Computed values

Ho$_{3}$Co$_{2}$Al$_{5}$ (No. 127) by r²SCAN (remark: 4f moments left out) -> maximum on-site magnetic moment 0.57 μB, magnetization 0.00 T, magnitude of the spin polarization at the Fermi level 0.00 %, energy of the lowest non-ferromagnetic order relative to the ferromagnetic state -5 meV per magnetic atom
BaPdIn$_{3}$ (No. 107) by r2SCAN+rVV10 -> ρ 7.33 g/cm^3, energy above the convex hull of competing phases 14 meV atom⁻¹, E$_{coh}$ 3.53 eV per atom, D(E$_{F}$) 0.49 per eV per atom